First-principles data

With r2SCAN, we obtain for a film, in (101) orientation, of Ti3Ir2Pt (~11 Å slab cut parallel to {301} of the tetragonal parent structure, with Co occupying the outermost Ir sites) (remark: doubtful) a DOS within ~0.2 eV of EF of 0.569 states/eV per atom, a spin polarization around the Fermi energy of 9.45 % and a largest single-site spin moment (m_max) of 1.473 Bohr magnetons.